Calculations on the gas-phase dissociation of the loosely bound CH₂BrI⁻ complex into CH₂Br⁻ and I with ωB97M-V//ωB97X-D3(BJ) (remark: not checked against measurements) yield an E_diss at 0 K of 2.30 eV.